Calculated properties

rhombohedral GeMnSe3 (space group R-3), at 300 K / r2SCAN+rVV10 / phonon frequency below which 50% of the heat is carried: 47 cm-1 / phonon frequency below which 90% of the heat is carried: 78 cm-1
L10 FePt (space group P4/mmm), at 300 K / DFT-r2SCAN / phonon frequency below which 50% of the heat is carried: 63 cm-1 / phonon frequency below which 90% of the heat is carried: 144 cm-1
orthorhombic Gd2SnS5 (gadolinium tin sulfide) (space group Pbam), at 600 K / DFT-r2SCAN / phonon frequency below which 50% of the heat is carried: 58 cm-1 / phonon frequency below which 90% of the heat is carried: 152 cm-1
orthorhombic CsGdS4Si (space group P212121), at 600 K / r2SCAN+rVV10 / phonon frequency below which 50% of the heat is carried: 36 cm-1 / phonon frequency below which 90% of the heat is carried: 138 cm-1
rhombohedral MgNiMn3O8 (magnesium nickel manganese oxide) (space group R-3m), at 300 K / r2SCAN+U / phonon frequency below which 50% of the heat is carried: 89 cm-1 / phonon frequency below which 90% of the heat is carried: 240 cm-1
rhombohedral CsGdS2 (cesium gadolinium sulfide) (space group R-3m), at 600 K / r2SCAN+rVV10 / phonon frequency below which 50% of the heat is carried: 47 cm-1 / phonon frequency below which 90% of the heat is carried: 108 cm-1
trigonal AlHSiSr (space group P3m1), at 600 K / DFT-r2SCAN / phonon frequency below which 50% of the heat is carried: 80 cm-1 / phonon frequency below which 90% of the heat is carried: 271 cm-1
CoCr2SeS3 (space group Imm2), at 600 K / DFT-r2SCAN / phonon frequency below which 50% of the heat is carried: 55 cm-1 / phonon frequency below which 90% of the heat is carried: 108 cm-1